DFT results

Within r²SCAN, Ta3WS8 (P6_3/mmc) is found to have a net spin moment of 0.0 Bohr magnetons per atom.